Computed values

compound & symmetry & method & RPA cohesive energy [eV atom⁻¹] & formation energy from exact exchange plus RPA correlation (EXX+RPA) [eV atom⁻¹] \\
\hline
Sc2CuS & No. 63 & the RPA on formation and cohesion (on r2SCAN's orbitals) & 4.62 & -1.15 \\